Hg (P6/mmm); WC (remark: doubtful); D(E) averaged from about 0.2 eV below to about 0.2 eV above E_F 0.183 states/eV per atom
ordered Hf₀.₅Zr₀.₅N (P-3m1, no. 164), uniaxial strain ε = -1.5% along [11-20]; GGA-PBEsol; D(E) averaged from about 0.2 eV below to about 0.2 eV above E_F 0.281 states/eV per atom
BaIrAgIn2 (I4mm), +0.5% uniaxial strain along [110]; r²SCAN; D(E) averaged from about 0.2 eV below to about 0.2 eV above E_F 0.573 states/eV per atom; energy relative to the unstrained structure 0.030 meV/atom; stress along the uniaxial loading direction (positive for tension) 0.198 GPa
AlB2-type YB₂, uniaxial strain ε = +0.75% along [1-100]; rSCAN; D(E) averaged from about 0.2 eV below to about 0.2 eV above E_F 0.281 states/eV per atom; average Fermi velocity 6.571 10⁵ m/s; energy relative to the unstrained structure 0.700 meV/atom; stress along the uniaxial loading direction (positive for tension) 2.597 GPa
K2NiF4-type Sr₂RuO₄, under +0.75% shear between [100] and [001]; GGA-PBE; D(E) averaged from about 0.2 eV below to about 0.2 eV above E_F 0.508 states/eV per atom; electron spin polarization in an energy window around E_F 9.49 %; max. atomic spin moment m_s 0.191 μB; energy relative to the unstrained structure 0.152 meV/atom; shearing stress 0.464 GPa
η-Cu₂In (P6₃/mmc, no. 194); WC; D(E) averaged from about 0.2 eV below to about 0.2 eV above E_F 0.183 states/eV per atom
ScTaFe₃Pt₃ (P-4m2, no. 115), ε_biax = +2% in the (001) plane; AM05; D(E) averaged from about 0.2 eV below to about 0.2 eV above E_F 0.690 states/eV per atom; electron spin polarization in an energy window around E_F -86.25 %; max. atomic spin moment m_s 2.176 μB
ordered Cd₀.₅Zn₀.₅Te (R-3m, no. 166); GGA-PBEsol; D(E) averaged from about 0.2 eV below to about 0.2 eV above E_F 0.458 states/eV per atom; average Fermi velocity 5.902 10⁵ m/s
Cu (Fm-3m), at 6 GPa; LAK; D(E) averaged from about 0.2 eV below to about 0.2 eV above E_F 0.284 states/eV per atom; average Fermi velocity 11.55 10⁵ m/s
HfTiGe2 (Cmmm), +3% uniaxial strain along [010], other dimensions held; r2SCAN+rVV10; D(E) averaged from about 0.2 eV below to about 0.2 eV above E_F 0.415 states/eV per atom
WHfSi₂ (Pmc2₁, no. 26); r²SCAN; D(E) averaged from about 0.2 eV below to about 0.2 eV above E_F 0.576 states/eV per atom
ZnSnPBi (Pmm2); r2SCAN+D3(BJ); D(E) averaged from about 0.2 eV below to about 0.2 eV above E_F 0.145 states/eV per atom
C54 TiGe₂; TPSS; D(E) averaged from about 0.2 eV below to about 0.2 eV above E_F 0.351 states/eV per atom
CsCl-type LiMg, under 3 GPa; revPBE; D(E) averaged from about 0.2 eV below to about 0.2 eV above E_F 0.404 states/eV per atom; average Fermi velocity 9.282 10⁵ m/s
CoNi₂Cu (C2/m, no. 12); GGA-PBEsol; D(E) averaged from about 0.2 eV below to about 0.2 eV above E_F 1.067 states/eV per atom; average Fermi velocity 2.586 10⁵ m/s; electron spin polarization in an energy window around E_F -67.75 %; max. atomic spin moment m_s 1.658 μB
tetragonal perovskite SrRuO₃ (I4/mcm, no. 140), uniaxial strain ε = +3% along [110]; GGA-PBE; D(E) averaged from about 0.2 eV below to about 0.2 eV above E_F 0.492 states/eV per atom; electron spin polarization in an energy window around E_F -31.06 %; max. atomic spin moment m_s 1.280 μB; energy relative to the unstrained structure 7.303 meV/atom; stress along the uniaxial loading direction (positive for tension) 6.078 GPa [measured: unstrained SrRuO3 (perovskite, Pnma): ordered moment = 1.4 μB (for Ru, neutron diffraction)]